Computed values

[DFT (PBEsol)] (001) orthorhombic Hf₅TaRu₆ surface in Immm, 13.6 Å thin film: surface energy = 2.31 J/m²
[r2SCAN meta-GGA] HfVO4 in C2/m, Sc substituting for V, 1 in 6: net spin moment of the cell = 4 μB, largest spin moment on one atom = 0.797 μB
[rigid-ion Morse (force field)] orthorhombic dibarium stannate in Ama2 (remark: doubtful: it relaxed to a cell whose proportions differ from the given one's by over 8%): shear modulus (Hill average) = 16.99 GPa, Young's modulus (Hill average) = 45.17 GPa, highest zone-centre vibration of the computed cell = 722.4 cm⁻¹, Poisson's ratio (Hill average) = 0.329, longitudinal speed of sound in a polycrystal = 3.469 km/s, transverse speed of sound in a polycrystal = 1.751 km/s
[PET-OMAD-S+D3(BJ) (machine-learned potential)] triclinic CdPbHg₂Zn₂S₆ in P1: transverse speed of sound in a polycrystal = 1.773 km/s, elastic Debye temperature = 218.3 K
[WC] monoclinic HfNb₃C₂N₂ in Cm, neutral carbon-on-nitrogen antisite (next to 2 Hf and 4 Nb), 32-atom cell, μi = μi(pure element) (remark: doubtful: it includes the strain energy of another functional's geometry): formation energy = 2.09 eV
[PBEsol+U] (001) cubic LaCrF₆ surface in Fm-3m, 12.6 Å thin film: electron affinity = 4.53 eV
[DFT (PBEsol)] monoclinic SrIrZnO₅ in C2/c, neutral iridium-on-zinc antisite, 32-atom cell, μi = μi(pure element) (remark: doubtful): formation energy = 2.27 eV
[r2SCAN meta-GGA] tetragonal Sc₂TiMnSi₂ in P-4m2, copper replacing manganese, 1/4 substitution (remark: doubtful): density of states within about 0.4 eV of the Fermi level = 0.606 states/eV per atom, spin polarisation near the Fermi level = -15.72 %, net spin moment of the cell = 1.572 μB, largest spin moment on one atom = 3.121 μB